compound	case	method	remark	result
Si0.5Ge0.5(100) decorated with OH on each dimer's Si atom and H on its Ge atom, zigzag along the row	band of the Si-O stretch of O bonded to Hf and Si (mixed with the Hf-O stretch of O bonded to Hf and Si; one mode per cell) at the reacting site after the step O-H* + HfCl4 → O-HfCl3* + HCl, simulation cell of 1.2 nm²	DFT (PBEsol)	one random arrangement of the alloy; the product may have lower forms	average length of the bonds undergoing the stretching vibration 1.682 Å
antiparallel bilayer of CdI2-type ZnBr2 on SnSe2 midway between AbC AcB and AbC BaC stacking	bottom-up stacking notation, uppercase anions, strained into a commensurate 1×1 cell	optB86b-vdW	not checked against measurements; sensitive to the choice of valence shells	E − E(AbC AcB) 14.96 meV per unit cell; vdW gap d_vdW (atomic plane to atomic plane) 3.300 Å